Simulation summary

A (10-10)-oriented surface of hexagonal GaPt₂Ti (#194) (film 10.9 angstroms in thickness) was studied in DFT-PBEsol, where its calculated Eg equals 0.00 eV.

Within DFT (LDA), tetragonal CrMo₄ (#87) is found to have a calculated Eg of 0.00 eV.